First-principles data

At the r2SCAN+rVV10//rev-vdW-DF2 level, SiH2F adsorbed on the Si-terminated (112) surface of tetragonal WSi2 (remark: the same calculation in rev-vdW-DF2 missed its lab check; some starts fell apart, so it may be short-lived) shows an E_form (ref. HF(g), SiH4(g), H2(g)) of -2.06 eV. At the PBEsol (partly with r2SCAN force constants) + T-matrix and Boltzmann transport level, Ge on Si's site in beta-Si3N4 in P63/m (charge -2, Ge relaxed off the site, like an interstitial beside a vacancy, no free-carrier scattering, averaged over directions) (remark: the same calculation in r2SCAN missed its lab check on dopants that give free carriers; the defect's scattering is probably a little low; may not be converged in the phonon mesh; this method makes the pure crystal's conductivity far too high; a defect's relative effect may be much too large) shows a defect concentration nd that lowers κL by 10% at room temperature of 3.7e+18 cm^-3 and a defect concentration nd that lowers κL by 50% at room temperature of 5.6e+19 cm^-3. At the r2SCAN with HSE06 band edges level, a gold-on-germanium substitution in zinc-blende GeSi in F-43m shows a ZPL (h⁺ capture at q = -1) of 0.57 eV. According to RPBE//rev-vdW-DF2, SiH2Cl2/RuSi(110) (CsCl-type, Ru/Si-terminated) (remark: the same calculation in rev-vdW-DF2 missed its lab check; some starts fell apart, so it may be short-lived) has an E_ads (negative if bound) of -0.79 eV and an E_form (ref. HCl(g), SiH4(g), H2(g)) of -2.21 eV. According to rev-vdW-DF2//r2SCAN+rVV10, the reaction O(g) → O(surface) on initially bare Al(110), after adsorbing 8.9 O per nm² (0.90 nm² cell) (remark: r2SCAN+rVV10 missed its lab check; a rebuilt layer, which a real surface needn't reach) has a mean differential reaction energy over the range from zero to this coverage of -7.73 eV. At the RPBE level, a single Cu adatom on bare NiAl(110) (remark: the same calculation in r2SCAN+rVV10 missed its lab check on barriers) shows a minimum activation energy for surface diffusion by hopping of 0.321 eV. According to DFT (r2SCAN), wurtzite AlN with Mg on 8.33% of the cation sites and Ta on 4.17% of the cation sites (stress-free, one quasi-random Al42Mg4Ta2N48 cell) (remark: not checked against measurements) has a unit-cell edge length a of 3.145 Å and a unit-cell edge c of 5.007 Å. According to HSE06 (relaxed in HSE06), O interstitial in 2:3:1 (In:Ga:Zn) amorphous In-Ga-Zn oxide (site with a peroxo bridge for q = 0, linking two In (2.13, 2.19 Å) on one O to Ga (2.00 Å) and Zn (2.01 Å) on the other) (remark: a learned potential made the glass; not checked against measurements, and a related check on crystals missed; the RPA puts such levels lower in energy; one site in one model) has a charge-state transition level (2-/0) under the CBM of 0.86 eV. According to rev-vdW-DF2, free-standing 1T-SnS2 monolayer with Cd at the Sn site has a lowest-energy charge state for a mid-gap Fermi level of 0.00 e. At the optB88-vdW//rev-vdW-DF2 level, the cobalt (0001) surface with adsorbed CN (periodic surface cell of 0.85 square nanometres) (remark: not checked against measurements) shows a Ē_f per adsorbate (θ = 1.2 nm⁻², zero of energy: CH4(g), NH3(g), H2(g)) of 1.87 eV, a Ē_f per adsorbate (θ = 2.4 nm⁻², zero of energy: CH4(g), NH3(g), H2(g)) of 1.87 eV, a Ē_f per adsorbate (θ = 3.5 nm⁻², zero of energy: CH4(g), NH3(g), H2(g)) of 1.89 eV, a Ē_f per adsorbate (θ = 4.7 nm⁻², zero of energy: CH4(g), NH3(g), H2(g)) of 1.94 eV, a Ē_f per adsorbate (θ = 8.2 nm⁻², zero of energy: CH4(g), NH3(g), H2(g)) of 2.30 eV and a Ē_f per adsorbate (θ = 9.4 nm⁻², zero of energy: CH4(g), NH3(g), H2(g)) of 2.47 eV. At the hybrid DFT (HSE06) level, oxygen interstitial near the heterointerface of an amorphous Al2O3 film on amorphous InGaZnO4 (0.8 Å into the amorphous InGaZnO4 from interface 1, bonded to 1 O at charge +2, bonded to 1 Al + 1 Ga + 1 Zn at charge -2) (remark: one site in one model; the defect moves or rebonds away from this site) shows a net spin magnetic moment in charge state -1 of 1 Bohr magnetons, a minimum bond length at the O atom (O–Ga bond), charge state -1 of 1.813 Å, an intrinsic atomic orbital charge, O atom, q = -1 of -0.96 e and a max. Hirshfeld spin per atom (O, q = -1) of 0.44 Bohr magnetons. At the harmonic transition-state theory on optB88-vdW//rev-vdW-DF2 level, Al(C2H5)3F* → Al(C2H5)2F* + C2H5* on Al-terminated Al3Ti(110) (remark: the same calculation in rev-vdW-DF2 missed its lab check on barriers) shows a log10(kf/s⁻¹) at 200 °C of 7.3, a log10(kf/s⁻¹) at 300 °C of 8.1, a log10(kf/s⁻¹) at 400 °C of 8.6 and a log10 of the reverse reaction rate per site in s⁻¹ at unit coverages and 300 °C of 7.0. According to DFT (r2SCAN), an In atom (neighbours O at 2.08, 2.12, 2.13, 2.18 and 2.20 Å; nearest metal Zn at 3.04 Å; 4.82 Å from the defect) at an O vacancy (charge +1; the missing O was bonded to 2 In and 2 Zn; nearest metals In at 2.0 Å, Zn at 2.1 Å, In at 2.2 Å, Zn at 2.6 Å and Ga at 3.6 Å) in In-Ga-Zn oxide (amorphous, 5:1:6 metal atomic ratio) (remark: not checked against measurements; a learned potential made the glass; this method's Ga and In couplings were 30 to 70% too small in two measured radicals; the isotropic part lacks core polarization; this form is never the stable one in HSE06) has an isotropic ¹¹⁵In HFCC of 29.3 MHz, a ¹¹⁵In HFCC (smallest-magnitude principal component) of 28.1 MHz, a ¹¹⁵In A-tensor principal value (middle by absolute value) of 28.2 MHz and a principal value of A(¹¹⁵In) with the largest magnitude of 31.6 MHz. According to r2SCAN+rVV10, a C atom (in C2H5S; bonded to 2 H, C and S) of reacted EtSH (split into C2H5S (on In) and H (on O)) on hydroxylated bixbyite In2O3(111), with 3.4 bridging OH per nm² (coverage 0.56 per nm²) (remark: other products may be lower) has a minimum C–H bond length of 1.09 Å, a largest bond length d(C–H) of 1.10 Å, an interatomic distance between bonded C atoms of 1.52 Å, a bonded C–S distance of 1.84 Å and a z coordinate relative to the highest non-hydrogen atom of the slab without adsorbate of 1.1 Å. At the r2SCAN with HSE06 band edges level, interstitial Ni in Si2ON2 in Cmc21 (remark: a lower state may be missing; less sure for a partly filled d or f shell; the host's gap may be too narrow) shows a charge-state transition level (0/+) referenced to the VBM of 3.77 eV and a charge-state transition level (0/+) under the CBM of 2.85 eV. At the r2SCAN+rVV10 level, Ti-doped t-HfO2 (P42/nmc, 9.38% Ti on cation sites) (cell and ions relaxed to zero stress, single Hf29Ti3O64 SQS cell) (remark: the tetragonal cell is distorted, and is tetragonal only on average) shows a mean net Bader charge of Ti of 2.33 e, a mean net Bader charge of Hf of 2.74 e and a mean net Bader charge of O of -1.35 e.